Calculations on Al1 Zn1 [R-3m] (+3% (0001) biaxial strain, out-of-plane dimension fixed) with DFT-PBE yield a mean distance to the closest neighbouring atom of 2.805 angstrom, a shortest Zn–neighbor distance in the first coordination shell of 2.805 angstrom and a maximum first-shell bond length around zinc of 2.958 angstrom.